We ran r2SCAN+rVV10 on monolayer In2SSe2 in the α-In2Se3 structure with atomic sequence Se–In–S–In–Se from bottom to top (relaxed from a polar start, fourfold metal below and sixfold above) (remark: not checked against measurements) and found that its In-S distance (In with 4 neighbors) is 2.39 Å, its In-Se distance (In with 4 neighbors) is 2.63 Å, its In-Se distance (In with 6 neighbors) is 2.66 Å and its In-S distance (In with 6 neighbors) is 2.80 Å.